First-principles data

reaction CH4* → CH3* + H* on Si-terminated ZrSi2(021) (axes c < a < b) by rev-vdW-DF2 -> d_TS(C-H), breaking bond 1.66 Å, modulus of the imaginary harmonic frequency of the transition structure on a rigid slab 592 cm⁻¹, q_Bader(ads) at the TS -0.72 e, ZPE(TS) − ZPE(reactant state) -0.12 eV
peroxide O-O bond arising from self-trapping of holes (net charge +2) in low-density InGaZnO₄ glass (ρ = 4.75 g·cm⁻³), average for sites at the top of the valence band, Fermi energy at the bottom of the conduction band, relative to the film without the defect by hybrid DFT (HSE06) (remark: a learned potential made the glass; not checked against measurements, and a related check on crystals missed) -> defect formation energy E^f[X^q] for q = +2 3.84 eV
otherwise H-saturated Si(001)(2×1), reaction Si2H6(g) → SiH3* + SiH3* (dissociative adsorption; SiH3 goes to the Si atom and SiH3 to the C atom) at the two atoms of one dimer (bare Si and bare C), periodic surface cell, 2.36 nm² by rev-vdW-DF2//r²SCAN+rVV10 (remark: not checked against measurements) -> adsorption energy of the reactant before it reacts (negative values mean binding) -0.46 eV, reaction energy relative to the separated reactants -2.49 eV
gaseous tris(diethylamido)aluminium (Al(NEt2)3), N atom (bonded to 2 C and Al; one of 3 alike), molecule in isolation by r²SCAN+rVV10 -> minimum N–C bond length 1.45 Å, maximum bond distance r_max(N–C) 1.46 Å, N–Al bond length 1.79 Å
a-TiO₂ slab with 4.1 surface OH per nm², tetrakis(dimethylamido)hafnium adsorbed on a full inhibitor layer of ethanol (bound by EtOH + OH* → C2H5O* + H2O; 4.1 per nm²), less one molecule per cell,, simulation cell cross-section 1.46 nm² by rev-vdW-DF2//r²SCAN+rVV10 (remark: not checked against measurements; one patch of a glass that a learned potential made) -> molecular E_ads, negative for exothermic adsorption -1.35 eV
a free-standing (100) film of 6 cation layers cut from θ (C2/m) Al2O3, indexed on a 11.8 × 2.9 × 5.6 Å cell, 2×1 cell, with 3 H2O taken up on each face per 33 Å² cell by one-shot HSE06 on r²SCAN+rVV10 orbitals and geometries (remark: the same calculation in r2SCAN+rVV10 missed its lab check) -> specific surface energy (mean of both faces, relative to the crystal and free H2O at 0 K) -0.20 J m-2, ΔE_ads per H₂O vs. the bare slab (exothermic if negative) -0.594 eV
SiH₂OC(CH₃)(CHC(CH₃)(O))* → SiHOC(CH₃)(CHC(CH₃)(O))* + H* on Ru(0001) by RPBE//rev-vdW-DF2 (remark: not checked against measurements) -> energy change of the surface reaction, each species adsorbed on its own -0.09 eV
O_i defect in amorphous In-Ga-Zn oxide, cation ratio In:Ga:Zn = 5:1:6, at a site where it rests at charge 0 as a peroxide ion, with O bonded to Zn at 2.00 Å, In at 2.18 Å, and O bonded to Zn at 2.05 Å, In at 2.20 Å, In at 2.34 Å, Fermi level at the conduction band minimum, against ½O2 by DFT (r2SCAN) (remark: a learned potential made the glass; not checked against measurements, and a related check on crystals missed; one site in one model; includes a lasting rearrangement of the glass) -> defect formation energy E^f[X^q] for q = -2 -0.62 eV